| Formula | Symmetry | System | Functional | Remark | Volume [Å³/atom] |
|---|---|---|---|---|---|
| Y2N | R-3m, No. 166 | - | rVV10 | - | 21.2 |
| Mn3Co4Si | I4/mmm, No. 139 | - | HSE | doubtful | 12.6 |
| ordered Si0.5Ge0.5 | P3m1, No. 156 | at 1.5 GPa | GFN1-xTB (tight binding) | - | 22.7 |
| Ti2VC2Si | P63mc, No. 186 | - | PET-OMAD-S (machine-learned potential) | - | 11.2 |
| ScAgSe2 | R3m, No. 160 | - | r²SCAN | - | 23.8 |
| Ba2PoTe | P4/mmm, No. 123 | - | HSE | - | 45.0 |
| SrIn2Se4 | I422, No. 97 | - | r2SCAN+D3(BJ) | - | 28.9 |
| LiYS2 | I41/amd | - | r2SCAN+D3(BJ) | - | 20.2 |